| formula | symmetry | system | theory | remark | result |
|---|---|---|---|---|---|
| 4H-SiC | P63mc | Si on C's site next to vanadium (V, which isn't a vacancy) on Si's site, 4H polytype, charge -1, spin 1, on the quasi-cubic site of C and the quasi-cubic site of Si, about C3v symmetry, nucleus: V with 4 C at 2.00 to 2.42 Å and 4 Si at 2.28 to 2.65 Å, part of the defect and with the most spin | DD-PBE0 on HSE06 geometries | - | net spin on the atom (in its Voronoi cell) 1.636 electrons |
| silicon | - | nearest-neighbor $\mathrm{Se_{Si}}$–$\mathrm{Ga_{Si}}$ pair, charge 0, spin 1/2, about C3v symmetry, nucleus: Si with 3 Si at 2.34 Å and 1 Se at 2.49 Å, with the most spin, mean of 3 alike | DD-PBE0 on HSE06 geometries | probably depends on the cell's size | net spin on the atom (in its Voronoi cell) 0.103 electrons |
| aluminum nitride | - | nearest-neighbor $\mathrm{Ti_{Al}}$–$\mathrm{S_{N}}$ pair, charge +1, spin 1/2, about Cs symmetry, nucleus: Al with 4 N at 1.85 to 1.94 Å, 2.72 Å from the atom with the most spin | r²SCAN on HSE06 geometries | - | net spin on the atom (in its Voronoi cell) 0.006 electrons |
| zinc-blende Si$_{0.5}$Ge$_{0.5}$ | F$\bar{4}$3m, #216 | nearest-neighbor $\mathrm{V_{Si}}$–$\mathrm{Sn_{Ge}}$ pair, an ordered alloy, charge -1, spin 1/2, about Cs symmetry, nucleus: Sn with 3 Si at 2.73 Å and 3 Ge at 2.94 to 3.02 Å, part of the defect, 3.02 Å from the atom with the most spin | HSE06 | sensitive to the k-mesh | net spin on the atom (in its Voronoi cell) -0.006 electrons; net s spin on the atom (in its PAW sphere) -0.007 electrons; net p spin on the atom (in its PAW sphere) -0.022 electrons; net d spin on the atom (in its PAW sphere) 0.019 electrons |
| o-hafnia | Pca2$_{1}$, #29 | nearest-neighbor $\mathrm{N_{O}}$–$\mathrm{C_{O}}$ pair, charge 0, spin 1/2, on the O site with 4 Hf at a mean 2.18 Å and the O site with 4 Hf at a mean 2.18 Å, about C1 symmetry, nucleus: Hf with 6 O at 2.03 to 2.38 Å and 1 C at 2.57 Å, 2.57 Å from the atom with the most spin | r²SCAN on HSE06 geometries | the electron may be partly the host's own | net spin on the atom (in its Voronoi cell) 0.046 electrons |
| alpha-quartz silica | - | nearest-neighbor $\mathrm{S_{O}}$–$\mathrm{S_{O}}$ pair, charge +1, spin 1/2, about C2 symmetry, nucleus: Si with 3 O at 1.59 to 1.60 Å and 1 S at 2.15 Å, 2.15 Å from the atom with the most spin, mean of 2 alike | r²SCAN on HSE06 geometries | - | net spin on the atom (in its Voronoi cell) 0.010 electrons |
| gallium phosphide | - | nearest-neighbor $\mathrm{V_{Ga}}$–$\mathrm{Si_{Ga}}$ pair, charge 0, spin 1, about Cs symmetry, nucleus: P with 3 Ga at 2.33 to 2.35 Å, 3.59 Å from the atom with the most spin | HSE06 | - | net spin on the atom (in its Voronoi cell) 0.153 electrons; net s spin on the atom (in its PAW sphere) 0.018 electrons; net p spin on the atom (in its PAW sphere) 0.079 electrons; net d spin on the atom (in its PAW sphere) 0.001 electrons |
| zinc-blende InP | F-43m | S on P's site next to a vacancy of In, charge 0, spin 1, about Cs symmetry, nucleus: P with 4 In at 2.56 Å, 4.05 Å from the atom with the most spin, mean of 2 alike | DD-PBE0 on HSE06 geometries | the ground state is unsure | net spin on the atom (in its Voronoi cell) 0.046 electrons |
| hexagonal lanthana | - | nearest-neighbor $\mathrm{Sr_{La}}$–$\mathrm{Al_{La}}$ pair, charge 0, spin 1/2, about C1 symmetry, nucleus: La with 7 O at 2.36 to 2.78 Å, 2.71 Å from the atom with the most spin | r²SCAN on HSE06 geometries | a lower, rearranged state exists | net spin on the atom (in its Voronoi cell) -0.005 electrons |
| hafnon (hafnium silicate) | - | $\mathrm{Cu_{Hf}}$, charge -1, spin 1, about C2v symmetry, nucleus: Si with 4 O at 1.61 to 1.63 Å, 2.67 Å from the atom with the most spin | PBEsol on HSE06 geometries | - | net spin on the atom (in its Voronoi cell) 0.001 electrons |
| cubic yttria | - | nearest-neighbor $\mathrm{H_{i}}$–$\mathrm{Al_{Y}}$ pair, charge +2, spin 1/2, on the Y site with 6 O at a mean 2.28 Å, about C1 symmetry, nucleus: Y with 6 O at 2.23 to 2.37 Å, 2.25 Å from the atom with the most spin | PBEsol on HSE06 geometries | - | net spin on the atom (in its Voronoi cell) -0.011 electrons |
| gallium nitride | - | nearest-neighbor $\mathrm{Mn_{Ga}}$–$\mathrm{Mg_{Ga}}$ pair, charge +1, spin 1, about Cs symmetry, nucleus: N with 1 Mn at 1.76 Å, 2 Ga at 2.02 Å and 1 Mg at 2.14 Å, 1.76 Å from the atom with the most spin | r²SCAN on HSE06 geometries | - | net spin on the atom (in its Voronoi cell) 0.005 electrons |
| ordered Hf$_{0.5}$Zr$_{0.5}$O$_{2}$ | Pc, #7 | nearest-neighbor $\mathrm{W_{Hf}}$–$\mathrm{Al_{Zr}}$ pair, polar orthorhombic phase, Hf and Zr in alternate (001) planes, charge +2, spin 1/2, about C1 symmetry, nucleus: W with 7 O at 1.83 to 2.20 Å, part of the defect, 3.27 Å from the atom with the most spin | DD-PBE0 on HSE06 geometries | - | net spin on the atom (in its Voronoi cell) -0.002 electrons |
| α-Al2O3 | R-3c | Si on Al's site next to Y on Al's site, charge 0, spin 1/2, about C3 symmetry, nucleus: Y with 6 O at 2.14 to 2.17 Å, part of the defect, 2.78 Å from the atom with the most spin | PBEsol on HSE06 geometries | this charge is never the stable one | net spin on the atom (in its Voronoi cell) 0.065 electrons |
| ZrSiO4 | I41/amd | P on Si's site next to a vacancy of O, charge 0, spin 1/2, about Cs symmetry, nucleus: Zr with 7 O at 2.15 to 2.29 Å, with the most spin | PBEsol on HSE06 geometries | - | net spin on the atom (in its Voronoi cell) 0.394 electrons |
| tetragonal rutile tin dioxide | - | $\mathrm{Ir_{Sn}}$, charge +2, spin 1/2, about D2h symmetry, nucleus: Sn with 6 O at 2.05 to 2.08 Å, 5.87 Å from the atom with the most spin, mean of 4 alike | PBEsol on HSE06 geometries | - | net spin on the atom (in its Voronoi cell) 0.000 electrons |
| beta-Si3N4 | P63/m | C on N's site next to Si on N's site, charge -1, spin 1/2, on the N site with 3 Si at a mean 1.73 Å and the N site with 3 Si at a mean 1.73 Å, about C1 symmetry, nucleus: Si with 4 N at 1.69 to 1.73 Å, 2.99 Å from the atom with the most spin | r²SCAN on HSE06 geometries | this charge is never the stable one | net spin on the atom (in its Voronoi cell) 0.012 electrons |
| monoclinic zirconium dioxide | P2$_{1}$/c, #14 | nearest-neighbor $\mathrm{Sr_{Zr}}$–$\mathrm{Nb_{Zr}}$ pair, charge 0, spin 1/2, about C1 symmetry, nucleus: Sr with 7 O at 2.34 to 2.47 Å, part of the defect, 2.38 Å from the atom with the most spin | PBEsol on HSE06 geometries | this charge is never the stable one | net spin on the atom (in its Voronoi cell) 0.018 electrons |
| anatase TiO2 | I41/amd | N on O's site next to Y on Ti's site, charge +1, spin 1/2, about Cs symmetry, nucleus: O with 3 Ti at 1.91 to 1.99 Å, 2.7 Å from the atom with the most spin, mean of 2 alike | r²SCAN on HSE06 geometries | - | net spin on the atom (in its Voronoi cell) 0.018 electrons |